Computed values

SrZn2Sn2(010) slab in P21/m, 9.0 Å thin film
functional: LDA
density of states within about 0.2 eV of the Fermi energy: 0.325 states/eV per atom

LaIrGe2, (001) surface slab, approx. thickness 9 Å, Pt instead of the outermost Ir
functional: PBEsol
density of states within about 0.2 eV of the Fermi energy: 0.470 states/eV per atom